crystal  system  theory  remark  result
bare alpha-MoO3(010)  ligand transfer O* + SF4 → O-SF3* + F*, which hands F to a top Mo atom (originally bonded to 6 O), 1.29 nm² slab cell  rev-vdW-DF2//r²SCAN+rVV10  not checked against measurements; a lower path may exist; the slab may be too thin  intrinsic activation energy (relative to the adsorbed reactant) 0.67 eV; ETS relative to the separated reactants 0.44 eV; activation barrier in the reverse direction 0.05 eV; effective barrier, defined as the largest rise from any state to a later state 0.67 eV
reaction GeH3F(g) + e⁻ → GeH3⁺(g) + F⁻(g) + e⁻  -  B2GP-PLYP-D3(BJ)//ωB97X-D3(BJ)  not checked against measurements  thermochemical threshold Eth(0 K) 9.90 eV
dried amorphous SiO2, with strained, exposed Si and 1.4 free OH per nm²  reaction O-H* + B2H6 → O-B2H5* + H2, 1.45 nm² cell  rev-vdW-DF2//r²SCAN+rVV10  not checked against measurements; one patch of a glass that a learned potential made; other bonds change too; the slab has a lower form  E(separated products) − E(separated reactants) -0.56 eV
wurtzite AlN with 8.33% B on the cation sublattice  Al44B4N48 SQS (one configuration), (0001) film strained biaxially by +3%, homogeneous +P to -P or reverse switching through the layered hexagonal structure  DFT (LDA)  not checked against measurements  ferroelectric switching energy barrier 214.2 meV per formula unit; energy of the switched state relative to the initial state, with the dopant sites unchanged 0.1 meV per formula unit
wurtzite Al0.67Sc0.33N with 16.7% La on the cation sublattice  Al24Sc16La8N48 SQS (one configuration), (0001) film strained biaxially by -1%, homogeneous +P to -P or reverse switching through the layered hexagonal structure  HSE06 on r²SCAN+rVV10 geometries  not checked against measurements  ferroelectric switching energy barrier 298.1 meV per formula unit
perovskite LaAlO3  (001) film at 0% biaxial strain, space group C2/c  DD-PBE0 on r²SCAN+rVV10 geometries  not checked against measurements; its symmetry isn't settled  computed band gap 5.7 eV
conversion of adsorbed RhH(CO)4 and adsorbed oxygen into adsorbed RhH(CO)3 and adsorbed CO2 on Rh(111)  -  optB88-vdW//rev-vdW-DF2  this method puts whole depositions too far uphill; a bond is so stretched that an adsorbate may be little more than its pieces  surface reaction energy ΔE, each adsorbate in its own cell -0.21 eV
amorphous InGaZnO4 of low density (5.24 g/cm³)  Zn atom (bonded to 3 O at 1.85 to 1.91 Å), defect-free, quenched sample 3  DFT (r2SCAN)  such values missed their lab check; a learned potential made the glass  ⁶⁷Zn C_Q 53.8 MHz; quadrupolar asymmetry parameter ηQ 0.32